First-principles data

zinc-blende GaAs (F-43m), Si on Ga's site next to a vacancy of As, charge 0, atom: As with 1 Si at 2.46 Å and 3 Ga at 2.46 to 2.47 Å, 2.5 Å from the defect
functional: r2SCAN
remark: the vacancy's electrons may be shared out unevenly
net Bader charge on As in the ground state: -0.73 e
Δq_Bader(As) relative to the pristine bulk: -0.06 e